Computed values

Task: estimate the transition-state theory on HSE06-D3(BJ)//r2SCAN+rVV10 result for the reaction O-H* + Hf(MeCp)2Me2 → O-Hf(MeCp)2Me* + CH4 (Hf(MeCp)2Me2 = dimethylbis(methylcyclopentadienyl)hafnium) at a full inhibitor layer of acetic acid (bound by AcOH + OH* → C2H3O2* + H2O; 3.4 per nm²), less one molecule per cell, on amorphous SiO2 with 4.1×10¹⁴ OH/cm² (10 Pa gas pressure, 1.45 nm² cell) (remark: not checked against measurements; an unconfirmed saddle; one patch of a glass that a learned potential made; the slab has a lower form; with estimated vibrations).
Answer: activation energy for reaction out of the adsorbed state from the Arrhenius equation at 250 °C 0.70 eV, lg(k/s⁻¹) for the reaction starting from the adsorbed state, 250 °C 4.5, log10 of the back-reaction rate constant in s⁻¹ at 250 °C -12.3 and log10 of the reaction probability per surface collision at 250 °C -6.7